{"compound": "polar orthorhombic hafnium oxide", "space_group": "Pca2_1", "system": "Al substitutional on Hf next to an O-site vacancy, charge +2, spin 1/2, on the O site with 4 Hf at a mean 2.18 Å, about C1 symmetry, nucleus: Hf with 7 O at 2.01 to 2.32 Å, 2.32 Å from the atom with the most spin", "method": "DD-PBE0 on HSE06 geometries", "remark": "the electron may be partly the host's own", "∫(ρ↑ − ρ↓) dV over the atom's Voronoi cell [electrons]": -0.006}
{"compound": "4H-silicon carbide", "system": "F substitutional on C next to antisite Si on the C sublattice, 4H polytype, charge 0, spin 1/2, on the quasi-cubic site of C and the quasi-cubic site of C, about C1 symmetry, nucleus: Si with 2 C at 1.88 to 1.91 Å and 2 Si at 2.21 to 2.45 Å, 3.21 Å from the atom with the most spin", "method": "r2SCAN on HSE06 geometries", "∫(ρ↑ − ρ↓) dV over the atom's Voronoi cell [electrons]": 0.062}